## tetragonal Fe2PtNi (I4/mmm), (100)-oriented surface, d_slab = 5.5 Å
r²SCAN+rVV10 results
remark: doubtful: it includes the strain energy of another functional's geometry
E_surf: 2.75 J m-2

## monoclinic SrLaCuSe3 (P2_1/m), (010)-oriented surface, d_slab = 4.1 Å
r²SCAN results
E_surf: 0.56 J m-2

## CoPdCuSn (P3m1), (11-20) surface, 7.8 Å film
PBEsol results
E_surf: 0.46 J m-2

## tetragonal La2ScGe2 (P4/mbm), (100)-oriented surface, d_slab = 11.2 Å
PET-OMat-S (machine-learned potential) results
E_surf: 1.08 J m-2

## orthorhombic NaCa3Bi2H (Immm), (100)-oriented surface, d_slab = 11.5 Å
vdW-DF-cx results
remark: doubtful: it includes the strain energy of another functional's geometry
E_surf: 0.96 J m-2

## tetragonal Ba2IrAuGe (P4/nmm), (110)-oriented surface, d_slab = 8.7 Å
LDA results
remark: doubtful: it includes the strain energy of another functional's geometry
E_surf: 0.86 J m-2

## cubic HfRhCoGa (F-43m), (110)-oriented surface, d_slab = 6.5 Å
MACE-MPA-0 (machine-learned potential) results
E_surf: 1.68 J m-2

## In3Sn (Pm-3m), (111) surface, 8.1 Å film
r²SCAN+SOC results
E_surf: 0.30 J m-2

## monoclinic Ni3AgSn3 (Cm), (010)-oriented surface, d_slab = 4.1 Å
WC results
remark: doubtful: it includes the strain energy of another functional's geometry
E_surf: 1.32 J m-2

## orthorhombic Sc2InN3 (Pmmn), (100)-oriented surface, d_slab = 9.6 Å
PET-OMAD-S (machine-learned potential) results
E_surf: 2.36 J m-2

## SnGeO4 (Pmmm), (001) surface, 9.8 Å film
LDA results
remark: doubtful: it includes the strain energy of another functional's geometry
E_surf: 1.30 J m-2

## rhombohedral MoPd2 (R-3m), (0001)-oriented surface, d_slab = 6.7 Å
MS-B86bl results
E_surf: 1.12 J m-2

## orthorhombic Ca2SnS4 (Pbam), (100)-oriented surface, d_slab = 10.6 Å
r²SCAN+D3(BJ) results
E_surf: 1.09 J m-2

## triclinic Au2Cu13 (P-1), (100)-oriented surface, d_slab = 10.7 Å
PET-OMAD-S (machine-learned potential) results
E_surf: 1.86 J m-2

## orthorhombic Ba3SiI2 (Fddd), (010)-oriented surface, d_slab = 10.4 Å
SOGGA results
remark: doubtful: it includes the strain energy of another functional's geometry
E_surf: 0.29 J m-2

## SrMg2PtSi (I4mm), (100) surface, 11.0 Å film
r²SCAN results
E_surf: 1.12 J m-2